At the r²SCAN+rVV10 level, Ga-doped tetragonal (P42/nmc) Hf0.25Zr0.75O2 with Ga on 6.25% of cation sites and compensating vacancies on 1.56% of O sites (fully relaxed, single Zr23Hf7Ga2O63 SQS) shows an average Bader charge per Ga atom of 1.99 e, an average Bader charge per Zr atom of 2.69 e, an average Bader charge per Hf atom of 2.73 e and an average Bader charge per O atom of -1.35 e.